Simulation summary

## amorphous In-Ga-O with In:Ga = 1:1, Ga atom (bonded to 5 O; to 4 O without the defect; 2.48 Å from the defect) at interstitial H (charge -1; as a hydroxyl; nearest metals Ga at 2.3 Å, Ga at 2.5 Å, In at 2.6 Å, Ga at 2.6 Å and In at 2.9 Å)
DFT-r2SCAN results
remark: not checked against measurements; a learned potential made the glass; metals trap two of the electrons, and in HSE06 such forms are almost never as stable as charge +1; includes a lasting rearrangement of the glass; without the cell's charged background, about 0.2 eV higher per unit of positive charge; with the core hole its sign may differ
initial-state Ga 1s core-level shift (CLS) from the mean Ga binding energy in the defect-free film: -0.20 eV
Ga 1s binding energy shift in the initial-state approximation, relative to the same atom without the defect: -0.19 eV

## amorphous Ga-Zn-O with Ga:Zn = 2:1, Ga atom (bonded to 4 O; 3.14 Å from the defect) at an O vacancy holding two H (charge +2; as one H on metal and a hydroxyl; the missing O was bonded to 2 Ga and 1 Zn; nearest metals Zn at 1.7 Å, Ga at 1.8 Å, Ga at 3.1 Å, Ga at 3.3 Å and Ga at 3.3 Å)
DFT-r2SCAN results
remark: not checked against measurements; a learned potential made the glass; includes a lasting rearrangement of the glass; without the cell's charged background, about 0.2 eV higher per unit of positive charge; with the core hole its sign may differ
initial-state Ga 1s core-level shift (CLS) from the mean Ga binding energy in the defect-free film: -0.38 eV
Ga 1s binding energy shift in the initial-state approximation, relative to the same atom without the defect: -0.08 eV

## amorphous Ga₂O₃, Ga atom (bonded to 4 O; 3.74 Å from the defect) at interstitial H (charge -1; as H on metal; nearest metals Ga at 1.6 Å, Ga at 2.5 Å, Ga at 3.0 Å, Ga at 3.2 Å and Ga at 3.3 Å)
DFT-r2SCAN results
remark: not checked against measurements; a learned potential made the glass; usually not the lowest form at this charge; includes a lasting rearrangement of the glass; without the cell's charged background, about 0.2 eV higher per unit of positive charge; with the core hole its sign may differ
initial-state Ga 1s core-level shift (CLS) from the mean Ga binding energy in the defect-free film: -0.15 eV
Ga 1s binding energy shift in the initial-state approximation, relative to the same atom without the defect: 0.08 eV

## amorphous In-Ga-O with In:Ga = 1:5, Ga atom (bonded to 4 O; 3.65 Å from the defect) at interstitial H (charge +1; as a hydroxyl; nearest metals Ga at 2.4 Å, Ga at 2.5 Å, Ga at 2.6 Å, Ga at 3.0 Å and Ga at 3.4 Å)
DFT-r2SCAN results
remark: not checked against measurements; a learned potential made the glass; without the cell's charged background, about 0.2 eV higher per unit of positive charge; with the core hole its sign may differ
initial-state Ga 1s core-level shift (CLS) from the mean Ga binding energy in the defect-free film: 0.17 eV
Ga 1s binding energy shift in the initial-state approximation, relative to the same atom without the defect: 0.02 eV

## amorphous indium gallium zinc oxide with an atomic ratio of In:Ga:Zn = 3:2:1, Ga atom (bonded to 5 O; 4.00 Å from the defect) at an O vacancy holding one H (charge -1; as H on metal; the missing O was bonded to 1 In and 2 Ga; nearest metals Ga at 1.8 Å, In at 2.4 Å, Ga at 2.8 Å, In at 3.4 Å and Ga at 3.5 Å)
DFT-r2SCAN results
remark: not checked against measurements; a learned potential made the glass; it may ionize in a larger cell; metals trap two of the electrons, and in HSE06 such forms are almost never as stable as charge +1; without the cell's charged background, about 0.2 eV higher per unit of positive charge; with the core hole its sign may differ
initial-state Ga 1s core-level shift (CLS) from the mean Ga binding energy in the defect-free film: -0.17 eV
Ga 1s binding energy shift in the initial-state approximation, relative to the same atom without the defect: 0.13 eV

## amorphous In-Ga-O with In:Ga = 1:2, Ga atom (neighbours O at 1.86, 1.87 and 1.89 Å; H at 1.52 Å; nearest metal Ga at 3.03 Å; 1.52 Å from the defect) at an O vacancy holding one H (charge -1; as H on metal; the missing O was bonded to 3 Ga; nearest metals Ga at 2.0 Å, Ga at 2.0 Å, Ga at 2.6 Å, In at 3.2 Å and Ga at 3.3 Å)
DFT-r2SCAN results
remark: not checked against measurements; a learned potential made the glass; metals trap two of the electrons, and in HSE06 such forms are almost never as stable as charge +1; without the cell's charged background, about 0.2 eV higher per unit of positive charge; with the core hole its sign may differ
initial-state Ga 1s core-level shift (CLS) from the mean Ga binding energy in the defect-free film: -0.47 eV
Ga 1s binding energy shift in the initial-state approximation, relative to the same atom without the defect: -0.53 eV

## amorphous Ga-Zn-O with Ga:Zn = 5:1, Ga atom (bonded to 4 O; 3.45 Å from the defect) at an O vacancy holding two H (charge +2; as one H on metal and a hydroxyl; the missing O was bonded to 3 Ga; nearest metals Ga at 1.8 Å, Ga at 1.8 Å, Ga at 2.5 Å, Ga at 3.3 Å and Ga at 3.4 Å)
DFT-r2SCAN results
remark: not checked against measurements; a learned potential made the glass; without the cell's charged background, about 0.2 eV higher per unit of positive charge; with the core hole its sign may differ
initial-state Ga 1s core-level shift (CLS) from the mean Ga binding energy in the defect-free film: 0.49 eV
Ga 1s binding energy shift in the initial-state approximation, relative to the same atom without the defect: 0.10 eV

## amorphous In-Ga-Zn oxide (In:Ga:Zn = 2:1:1), Ga atom (bonded to 4 O; 3.68 Å from the defect) at interstitial H (charge -1; as H on metal; nearest metals In at 1.8 Å, In at 1.9 Å, Zn at 2.7 Å, Zn at 3.0 Å and In at 3.2 Å)
DFT-r2SCAN results
remark: not checked against measurements; a learned potential made the glass; usually not the lowest form at this charge; without the cell's charged background, about 0.2 eV higher per unit of positive charge; with the core hole its sign may differ
initial-state Ga 1s core-level shift (CLS) from the mean Ga binding energy in the defect-free film: 0.06 eV
Ga 1s binding energy shift in the initial-state approximation, relative to the same atom without the defect: 0.01 eV

## amorphous Ga-Zn-O with Ga:Zn = 1:1, Ga atom (bonded to 4 O; 2.43 Å from the defect) at interstitial H (charge -1; as a hydroxyl; nearest metals Ga at 2.4 Å, Ga at 2.6 Å, Zn at 2.7 Å, Ga at 2.8 Å and Ga at 2.8 Å)
DFT-r2SCAN results
remark: not checked against measurements; a learned potential made the glass; metals trap two of the electrons; without the cell's charged background, about 0.2 eV higher per unit of positive charge; with the core hole its sign may differ
initial-state Ga 1s core-level shift (CLS) from the mean Ga binding energy in the defect-free film: 0.14 eV
Ga 1s binding energy shift in the initial-state approximation, relative to the same atom without the defect: 0.22 eV

## amorphous In-Ga-O with In:Ga = 2:1, Ga atom (bonded to 4 O; to 5 O without the defect; 2.08 Å from the defect) at an O vacancy (charge +2; the missing O was bonded to 2 In and 1 Ga; nearest metals Ga at 2.1 Å, In at 2.3 Å, In at 2.4 Å, In at 3.4 Å and In at 3.6 Å)
DFT-r2SCAN results
remark: not checked against measurements; a learned potential made the glass; without the cell's charged background, about 0.2 eV higher per unit of positive charge; with the core hole its sign may differ
initial-state Ga 1s core-level shift (CLS) from the mean Ga binding energy in the defect-free film: 0.30 eV
Ga 1s binding energy shift in the initial-state approximation, relative to the same atom without the defect: 0.17 eV

## amorphous InGaZnO₄, Ga atom (bonded to 4 O; to 5 O without the defect; 2.02 Å from the defect) at an O vacancy with one H 2.3 Å away (charge +1; as H on metal; the missing O was bonded to 1 In, 1 Ga and 2 Zn; the metals nearest to the vacant site are Ga at 2.0 Å, Zn at 2.2 Å, Zn at 2.4 Å, In at 3.0 Å and Ga at 3.1 Å)
DFT-r2SCAN results
remark: not checked against measurements; a learned potential made the glass; without the cell's charged background, about 0.2 eV higher per unit of positive charge; with the core hole its sign may differ
initial-state Ga 1s core-level shift (CLS) from the mean Ga binding energy in the defect-free film: 0.19 eV
Ga 1s binding energy shift in the initial-state approximation, relative to the same atom without the defect: 0.30 eV

## amorphous indium gallium zinc oxide with an atomic ratio of In:Ga:Zn = 1:4:1, Ga atom (bonded to 4 O; to 5 O without the defect; 2.04 Å from the defect) at an O vacancy holding one H (charge +1; as H on metal; the missing O was bonded to 1 In and 2 Ga; nearest metals Ga at 2.0 Å, In at 2.1 Å, Ga at 2.2 Å, Ga at 3.1 Å and In at 3.6 Å)
DFT-r2SCAN results
remark: not checked against measurements; a learned potential made the glass; without the cell's charged background, about 0.2 eV higher per unit of positive charge; with the core hole its sign may differ
initial-state Ga 1s core-level shift (CLS) from the mean Ga binding energy in the defect-free film: -0.35 eV
Ga 1s binding energy shift in the initial-state approximation, relative to the same atom without the defect: 0.16 eV